First-principles data

formula; space group; functional; maximum long-time d-shell magnetic moment in the paramagnetic phase [Bohr magnetons]; maximum equal-time d-shell moment [Bohr magnetons]
Ti7Nb3Ga3Sb3; P-62m; PBEsol+DMFT; 0.266; 1.778